First-principles data

the reaction RhCp(CO)2* + O* → RhCp(CO)* + CO2* on Rh(111) precovered with 10.2 O per nm² (1.57 nm² cell) was studied in RPBE//rev-vdW-DF2 (remark: the clean surface's cell may differ in width), where its transition-state destabilization relative to the clean surface, both energies referenced to the gas (positive = less stable) equals 2.42 eV. Within rev-vdW-DF2, the reaction Ru(Me-amd)2(CO)2* + H* → Ru(Me-amd)(CO)2* + HMe-amd* on Ru(0001) precovered with 10.1 H per nm² (1.59 nm² cell, HMe-amd: N,N'-dimethylacetamidine, Me-amd: N,N'-dimethylacetamidinate) (remark: this method missed its lab check on clean surfaces' barriers; the search may have missed a lower arrangement of the layer; the clean surface's value is doubtful; the barrier may be too low, as DFT didn't follow the whole path; DFT didn't follow the whole path; the clean surface's cell may differ in width) is found to have a transition-state destabilization relative to the clean surface, both energies referenced to the gas (positive = less stable) of 0.80 eV. the reaction AlH3(N(CH3)3)* → AlH3* + N(CH3)3* on Ir(111) precovered with 11.6 F per nm² (1.03 nm² cell) was studied in rev-vdW-DF2 (remark: this method missed its lab check on clean surfaces' barriers; only an estimate, as no saddle converged; the clean surface's value is doubtful), where its transition-state destabilization relative to the clean surface, both energies referenced to the gas (positive = less stable) equals -1.10 eV. Within RPBE//rev-vdW-DF2, the reaction MoOCl4* → MoOCl3* + Cl* on Mo(110) precovered with 10.7 NH per nm² (1.12 nm² cell) (remark: the layer rearranges into a higher form than its reference, and a lower one may exist; the clean surface's value is doubtful) is found to have a transition-state destabilization relative to the clean surface, both energies referenced to the gas (positive = less stable) of 3.13 eV. Within RPBE//rev-vdW-DF2, the reaction RuCp2* → Ru(cyclo[CCHCHCHCH])(Cp)* + H* on Al-terminated RuAl(100) precovered with 22.3 Ru per nm² (1.61 nm² cell) (remark: the barrier may be far too high, as the path may not begin at the reactant's lowest pose; the program warned about an electronic state; the search may have missed a lower arrangement of the layer; it binds differently on the clean surface) is found to have a transition-state destabilization relative to the clean surface, both energies referenced to the gas (positive = less stable) of -3.22 eV.